Crystal, Space group, Case, Method, Remark, Result
L21 VMn2Al, -, "(110) surface plane, 6.2 Å thick layer", r2SCAN+rVV10, doubtful, magnetic moment 1.0 μB/atom
ordered PbS0.5Se0.5, Pmn21, "(100) surface plane, 8.6 Å thick layer", HSEsol, -, electron affinity 3.4 eV
SnSi7C8, Cm, "neutral C vacancy (site 1 of 8), 32-atom cell", r²SCAN, "doubtful: the cell, or its vacuum, may be too small for this result", mean outward shift of the defect site's first shell of neighbours 0.172 Å; largest shift of a host atom 0.360 Å
cadmium(II) telluride (CdTe), -, "neutral cadmium-on-tellurium antisite defect (Cd(Te)), supercell of 32 atoms, under cadmium-rich conditions", rSCAN, doubtful: it includes the strain energy of another functional's geometry, formation energy 2.6 eV
AgCuO2, C2/m, -, LDA, -, density of states within about 0.2 eV of the Fermi level 0.383 states/eV per atom; mean Fermi velocity 2.090 10⁵ m/s
ordered Mg0.25Cd0.75O, Amm2, "(010) surface plane, 8.7 Å thick layer", optB88-vdW, -, electron affinity 5.6 eV
Ti6SeS5, P-6m2, "substitutional tellurium impurity at the sulfur site (Te(S)) (site 2 of 3), 20% Te-doped", LDA, "doubtful: the average over energy may be far from the value at the Fermi level itself, and can even change the other way", density of states within about 0.4 eV of the Fermi level 0.640 states/eV per atom
half-Heusler ScNiSb, -, "(110) surface plane, 19.2 Å thick layer", r²SCAN, doubtful: it includes the strain energy of another functional's geometry, surface energy 1.5 J/m2